Calculated properties

| crystal | space group | case | method | remark | result |
|---|---|---|---|---|---|
| pristine p(2×2)-reconstructed Ge(100) with buckled dimers | - | C atom (in C5O5W; bonded to O and W; one of 5 alike) of reacted W(CO)6 (split into C5O5W (on Ge) and CO (on Ge)), θ = 0.78 nm⁻² | r2SCAN on r2SCAN+rVV10 geometries | other products may be lower; less sure, as electrons probably drifted into a level that the hole pulls down | Bader charge on core-ionised C, counting the hole's positive charge 0.24 e; increase in the adsorbate's Bader electron population with the core hole (an overestimate of the charge transfer) 0.36 |
| β-Si3N4(0001) surface with 6.0 OH and 6.0 NH groups per nm² | - | C atom (in C12H33N4Zr; bonded to 2 H, N and C; C-N 1.45 Å, C-C 1.52 Å; one of 3 alike) of reacted Zr(NEtMe)4 (turned into C12H33N4Zr (with H from the slab, on O)), θ = 0.67 nm⁻² | r2SCAN on r2SCAN+rVV10 geometries | the surface is metastable, as it has a lower form; other products may be lower | atoms-in-molecules (AIM) charge on C in the ground state 0.46 e; Bader charge on core-ionised C, counting the hole's positive charge -0.72 e; increase in the adsorbate's Bader electron population with the core hole (an overestimate of the charge transfer) 0.07; range of initial-state C 1s core-level shifts among like atoms (max − min) 0.19 eV |
| 4H-silicon carbide | - | pair made of a Cl dopant on a C site and an O interstitial defect (Cl(C)–O(i)), 4H polytype, +3 charge state, C site with 4 Si neighbors at 1.88–1.90 Å | r2SCAN | - | C QTAIM charge (single atom, 3.5 Å from the defect centre, lower-valued of 2 site types there) -2.75 e; Bader charge of one C atom 3.5 Å from the defect center (higher value of the 2 types at that distance) -2.69 e; Bader charge on a single Si atom at 3.8 Å from the defect centre 2.75 e; Bader charge on a single C atom at 4.1 Å from the defect centre -2.74 e |
| 1 ML H(fcc)/Ru(0001) | - | C atom (in a molecule with no bond to the surface; bonded to N and 2 C) of intact adsorbed aniline, θ = 0.99 nm⁻² | r2SCAN on r2SCAN+rVV10 geometries | a charge-transfer final state, so the main line may lie higher | Bader charge on core-ionised C, counting the hole's positive charge -0.81 e; increase in the adsorbate's Bader electron population with the core hole (an overestimate of the charge transfer) 0.41 |
| amorphous Ta2O5 bearing 4.7 OH groups per square nanometer | - | C atom (in C4H10Al; bonded to 3 H and C; C-C 1.53 Å) of the adsorbed product of the step O-H* + AlEt3 → O-AlEt2* + C2H6, θ = 0.79 nm⁻² | r2SCAN on r2SCAN+rVV10 geometries | one small patch, and a learned potential made the glass; the surface is metastable, as it has a lower form; the product may have lower forms | atoms-in-molecules (AIM) charge on C in the ground state 0.07 e; Bader charge on core-ionised C, counting the hole's positive charge -1.07 e; increase in the adsorbate's Bader electron population with the core hole (an overestimate of the charge transfer) 0.09 |
| pristine MgO (100) facet | - | C atom (bonded to 3 F and C; C-F 1.32 to 1.37 Å, C-C 1.54 Å) of intact adsorbed hexafluoroacetylacetone (enol), θ = 0.71 nm⁻² | r2SCAN on r2SCAN+rVV10 geometries | at best metastable, as a reacted form is lower; a bond of the surface opens | atoms-in-molecules (AIM) charge on C in the ground state 1.78 e |
| pristine GaN (10-10) facet | - | C atom (in C2H5Al; bonded to 3 H and C) of reacted AlEt3 (split into C2H5Al (on Ga and N) and 2 × C2H5 (on Ga)), θ = 1.01 nm⁻² | r2SCAN on r2SCAN+rVV10 geometries | other products may be lower | atoms-in-molecules (AIM) charge on C in the ground state -0.01 e; Bader charge on core-ionised C, counting the hole's positive charge -1.09 e; increase in the adsorbate's Bader electron population with the core hole (an overestimate of the charge transfer) 0.15 |
| Pt(111), with a quarter layer of O in fcc hollows (2×2) | - | C atom (in C5H4N; bonded to H, N and C) of reacted pyridine (split into C5H4N (on O and Pt) and H (on Pt)), coverage 0.94 per nm² | r2SCAN on r2SCAN+rVV10 geometries | other products may be lower | atoms-in-molecules (AIM) charge on C in the ground state 0.42 e; Bader charge on core-ionised C, counting the hole's positive charge -0.75 e; increase in the adsorbate's Bader electron population with the core hole (an overestimate of the charge transfer) 0.61 |
| pristine Cu2O (111) facet | - | C atom (bonded to 2 H, C and S) of intact adsorbed EtSH, θ = 0.81 nm⁻² | r2SCAN on r2SCAN+rVV10 geometries | another termination may be more stable; the surface is metastable, as it has a lower form | atoms-in-molecules (AIM) charge on C in the ground state -0.11 e |
| ordered Hf0.5Zr0.5O2 | Pc, No. 7 | pair made of a C dopant on an O site and an Y dopant on a Hf site (CO–YHf), polar orthorhombic phase, Hf and Zr in alternate (001) planes, charge +1, on the O site with 2 Zr at 2.04 to 2.16 Å and 1 Hf at 2.13 Å, atom: C with 2 O at 1.51 Å and 2 Zr at 2.12 to 2.24 Å, part of the defect | r2SCAN | - | QTAIM atomic charge of C in the ground state -0.03 e |
| (111) surface of TiN with a full NH overlayer where the next nitrogen layer would lie | - | C atom (bonded to 3 H and Al; one of 3 alike) of intact adsorbed AlMe3, θ = 1.08 nm⁻² | r2SCAN on r2SCAN+rVV10 geometries | an idealized termination | atoms-in-molecules (AIM) charge on C in the ground state -0.68 e; range of initial-state C 1s core-level shifts among like atoms (max − min) 0.08 eV |
| surface-hydroxylated m-HfO2(-111) (2.3 OH_t and 2.3 OH_br per nm²) | - | C atom (in C9H23HfN3; bonded to 3 H and C; one of 3 alike) of the adsorbed product of the step O-Hf(NEtMe)3* + O → O-Hf(NEtMe)2(NMeCHMe)* + OH (earlier: Hf(NEtMe)4 binds at O-H and loses NEtMe as HNEtMe), θ = 0.76 nm⁻² | r2SCAN on r2SCAN+rVV10 geometries | the product may have lower forms | atoms-in-molecules (AIM) charge on C in the ground state 0.03 e; Bader charge on core-ionised C, counting the hole's positive charge -1.08 e; increase in the adsorbate's Bader electron population with the core hole (an overestimate of the charge transfer) 0.13; range of initial-state C 1s core-level shifts among like atoms (max − min) 0.11 eV |
| dimerized Si(100) (2×1) with a monolayer of F, one on each dimer atom | - | C atom (in C5H2F6O2; bonded to O and 2 C, and to Si of the surface) of reacted hexafluoroacetylacetone (enol) (inserted into a surface Si-Si bond), θ = 0.85 nm⁻² | r2SCAN on r2SCAN+rVV10 geometries | other products may be lower | atoms-in-molecules (AIM) charge on C in the ground state -0.01 e; Bader charge on core-ionised C, counting the hole's positive charge -0.71 e; increase in the adsorbate's Bader electron population with the core hole (an overestimate of the charge transfer) 0.32 |
| clean Al(111) | - | C atom (bonded to 3 H and N; one of 4 alike) of intact adsorbed Hf(NEtMe)4, θ = 0.69 nm⁻² | r2SCAN on r2SCAN+rVV10 geometries | - | atoms-in-molecules (AIM) charge on C in the ground state 0.29 e; Bader charge on core-ionised C, counting the hole's positive charge -0.81 e; increase in the adsorbate's Bader electron population with the core hole (an overestimate of the charge transfer) 0.48; range of initial-state C 1s core-level shifts among like atoms (max − min) 0.37 eV |
| amorphous Al2O3 bearing 7.2 OH groups per square nanometer | - | C atom (bonded to 2 C and Si) of intact adsorbed SiPh(OMe)3, θ = 0.45 nm⁻² | r2SCAN on r2SCAN+rVV10 geometries | one small patch, and a learned potential made the glass; the surface is metastable, as it has a lower form | atoms-in-molecules (AIM) charge on C in the ground state -0.75 e; Bader charge on core-ionised C, counting the hole's positive charge -1.50 e; increase in the adsorbate's Bader electron population with the core hole (an overestimate of the charge transfer) 0.08 |
| (0001)-oriented hexagonal La2O3 with a hydroxylated surface carrying 10.0 OH sites per nm² | - | C atom (in C5H7O2; bonded to 3 H and C; one of 2 alike) of reacted acetylacetone (enol) (split into C5H7O2 (on La) and H (on O)), θ = 0.83 nm⁻² | r2SCAN on r2SCAN+rVV10 geometries | one of several forms of this termination; the surface is metastable, as it has a lower form; other products may be lower | atoms-in-molecules (AIM) charge on C in the ground state -0.04 e; range of initial-state C 1s core-level shifts among like atoms (max − min) 0.12 eV |
| cubic silver (Ag) | Fm-3m, No. 225 | C interstitial migration, at the highest-energy saddle point for 3D diffusion, C coordinated by 4 Ag | r2SCAN | - | partial charge on carbon from Bader analysis -0.63 e; C Bader volume 10.3 Å^3 |
| bare monoclinic ZrO2(-111) | - | C atom (bonded to N and 2 C; one of 2 alike) of intact adsorbed benzotriazole, coverage 0.75 per nm² | r2SCAN on r2SCAN+rVV10 geometries | - | atoms-in-molecules (AIM) charge on C in the ground state 0.39 e; Bader charge on core-ionised C, counting the hole's positive charge -0.81 e; increase in the adsorbate's Bader electron population with the core hole (an overestimate of the charge transfer) 0.15; range of initial-state C 1s core-level shifts among like atoms (max − min) 0.34 eV |
| bare CoSi2(111), ending in a Si-Co-Si trilayer | - | C atom (bonded to H and 2 C, and to Si and Co of the surface) of intact adsorbed NiCp2, coverage 0.91 per nm² | r2SCAN on r2SCAN+rVV10 geometries | partly dissociated, with a bond stretched by over 18% | atoms-in-molecules (AIM) charge on C in the ground state -0.58 e; Bader charge on core-ionised C, counting the hole's positive charge -1.36 e; increase in the adsorbate's Bader electron population with the core hole (an overestimate of the charge transfer) 0.71 |
| bare wurtzite ZnO(10-10) | - | C atom (in C2H6Al; bonded to 3 H and Al, and to Zn of the surface) of the adsorbed product of the step AlMe3 → AlMe2* + Me*, coverage 0.75 per nm² | r2SCAN on r2SCAN+rVV10 geometries | the product may have lower forms | atoms-in-molecules (AIM) charge on C in the ground state -0.74 e; Bader charge on core-ionised C, counting the hole's positive charge -1.37 e; increase in the adsorbate's Bader electron population with the core hole (an overestimate of the charge transfer) 0.20 |
| Mo(110) with one threefold-site O atom per two top-layer Mo atoms (2×1 periodicity) | - | C atom (in C3H8N; bonded to 2 H, N and C) of reacted Zr(NEtMe)4 (split into C9H24N3Zr (on Mo and O) and C3H8N (on Mo)), θ = 0.55 nm⁻² | r2SCAN on r2SCAN+rVV10 geometries | other products may be lower | atoms-in-molecules (AIM) charge on C in the ground state 0.35 e; Bader charge on core-ionised C, counting the hole's positive charge -0.76 e; increase in the adsorbate's Bader electron population with the core hole (an overestimate of the charge transfer) 0.50 |
| TiO2(101) (anatase, clean surface) | - | C atom (bonded to H, O and 2 C) of intact adsorbed iPrOH, θ = 0.86 nm⁻² | r2SCAN on r2SCAN+rVV10 geometries | - | atoms-in-molecules (AIM) charge on C in the ground state 0.41 e; Bader charge on core-ionised C, counting the hole's positive charge -0.59 e; increase in the adsorbate's Bader electron population with the core hole (an overestimate of the charge transfer) 0.11 |
| pristine InAs (110) facet | - | C atom (in C6H18HfN3; bonded to 3 H and N; one of 6 alike) of the adsorbed product of the step Hf(NMe2)4 → Hf(NMe2)3* + NMe2*, θ = 0.64 nm⁻² | r2SCAN on r2SCAN+rVV10 geometries | the product may have lower forms | atoms-in-molecules (AIM) charge on C in the ground state 0.36 e; Bader charge on core-ionised C, counting the hole's positive charge -0.75 e; increase in the adsorbate's Bader electron population with the core hole (an overestimate of the charge transfer) 0.16; range of initial-state C 1s core-level shifts among like atoms (max − min) 0.44 eV |
| OH/H2O-terminated AlN(0001) (3:1, one adsorbate on each top Al atom) | - | C atom (in C2H3O2; bonded to 3 H and C) of reacted acetic acid (split into C2H3O2 (on Al) and H (on O)), θ = 1.00 nm⁻² | r2SCAN on r2SCAN+rVV10 geometries | the slab has an unscreened polarization field; the surface is metastable, as it has a lower form; other products may be lower | atoms-in-molecules (AIM) charge on C in the ground state -0.04 e; Bader charge on core-ionised C, counting the hole's positive charge -1.11 e; increase in the adsorbate's Bader electron population with the core hole (an overestimate of the charge transfer) 0.11 |
| fluorinated (111) surface of cubic bixbyite Y2O3 with 3.1 bridging F atoms per nm² | - | C atom (in C5HF6O2; bonded to 3 F and C; C-F 1.33 to 1.38 Å, C-C 1.53 Å) of reacted hexafluoroacetylacetone (enol) (split into C5HF6O2 (on Y) and H (on O)), θ = 0.52 nm⁻² | r2SCAN on r2SCAN+rVV10 geometries | other products may be lower; less sure, as electrons probably drifted into a level that the hole pulls down | Bader charge on core-ionised C, counting the hole's positive charge 0.86 e; increase in the adsorbate's Bader electron population with the core hole (an overestimate of the charge transfer) 0.15 |
| clean Pd(111) | - | C atom (in C5MoO5; bonded to O and Mo, and to Pd of the surface; one of 3 alike) of reacted Mo(CO)6 (split into C5MoO5 (on Pd) and CO (on Pd)), θ = 0.95 nm⁻² | r2SCAN on r2SCAN+rVV10 geometries | other products may be lower | atoms-in-molecules (AIM) charge on C in the ground state 0.78 e; Bader charge on core-ionised C, counting the hole's positive charge 0.11 e; increase in the adsorbate's Bader electron population with the core hole (an overestimate of the charge transfer) 0.95 |
| α-cristobalite SiO2(101) with 4.9 single silanols per nm² | - | C atom (in C3H8O2V; bonded to 3 H and C; one of 2 alike) of the adsorbed product of the step O-VO(OiPr)2* → O-VHO(OiPr)* + Me2C=O (earlier: VO(OiPr)3 binds at O-H and loses OiPr as iPrOH), coverage 0.61 per nm² | r2SCAN on r2SCAN+rVV10 geometries | the product may have lower forms | atoms-in-molecules (AIM) charge on C in the ground state 0.01 e; Bader charge on core-ionised C, counting the hole's positive charge -1.11 e; increase in the adsorbate's Bader electron population with the core hole (an overestimate of the charge transfer) 0.09; range of initial-state C 1s core-level shifts among like atoms (max − min) 0.08 eV |
| hydroxylated bixbyite In2O3(111), with 3.4 bridging OH per nm² | - | C atom (in C2H3O2; bonded to 2 O and C) of the adsorbed product of the step OH* + AcOH → OAc* + H2O, coverage 0.56 per nm² | r2SCAN on r2SCAN+rVV10 geometries | the product may have lower forms | atoms-in-molecules (AIM) charge on C in the ground state 1.69 e |
| amorphous SiO2 film with Mo(110) top and bottom electrodes and 1.8 × 10¹⁴ cm⁻² of extra oxygen | - | added C atom (bonded to 5 Mo at 1.96 to 2.50 Å; 0.3 Å outside the electrode's outer plane) at interstitial C (0.3 Å outside the electrode's outer plane) in a stack | r2SCAN | one small model of the interface; the stack has a lower, rebuilt form | carbon net charge from Bader partitioning of the ground-state density -1.43 e |
| pristine RuAl (110) facet | - | C atom (bonded to H and 2 C; one of 4 alike) of intact adsorbed MgCp2, θ = 1.00 nm⁻² | r2SCAN on r2SCAN+rVV10 geometries | partly dissociated, with a bond stretched by over 18%; at best metastable, as a reacted form is lower | atoms-in-molecules (AIM) charge on C in the ground state -0.10 e |
| bare Si0.5Ge0.5(100), with buckled dimers (p(2×2)) | - | C atom (bonded to H, 2 C and Ru; one of 8 alike) of intact adsorbed RuCp2, coverage 0.82 per nm² | r2SCAN on r2SCAN+rVV10 geometries | one random arrangement of the alloy; partly dissociated, with a bond stretched by over 18% | atoms-in-molecules (AIM) charge on C in the ground state -0.10 e; range of initial-state C 1s core-level shifts among like atoms (max − min) 0.50 eV |
| clean W(110) | - | C atom (bonded to H, 2 C and Ru; one of 2 alike) of intact adsorbed tricarbonyl(1,3-cyclohexadiene)ruthenium, θ = 0.88 nm⁻² | r2SCAN on r2SCAN+rVV10 geometries | partly dissociated, with a bond stretched by over 18% | atoms-in-molecules (AIM) charge on C in the ground state -0.11 e; Bader charge on core-ionised C, counting the hole's positive charge -1.20 e; increase in the adsorbate's Bader electron population with the core hole (an overestimate of the charge transfer) 0.88; range of initial-state C 1s core-level shifts among like atoms (max − min) 0.14 eV |